First-principles data

formula, symmetry, case, functional, remark, result
CaGe, -, "thin (001)-oriented layer, about 8 Å thick, with Sc for the outermost Ca", r²SCAN, doubtful, DOS within ~0.2 eV of E_F 0.226 states/eV per atom
YCu2Er, Fm-3m, -, r²SCAN, -, DOS within ~0.2 eV of E_F 0.819 states/eV per atom; ⟨v_F⟩ 3.112 10⁵ m/s; spin polarization around the Fermi energy -34.47 %; largest local magnetic moment (spin contribution) 2.880 Bohr magnetons
Au2InGa2, P63/mmc, "(0001) surface, 19.7 Å film", LDA, doubtful, DOS within ~0.2 eV of E_F 0.418 states/eV per atom
R8 Ge, R-3, -, PBEsol, -, DOS within ~0.2 eV of E_F 0.130 states/eV per atom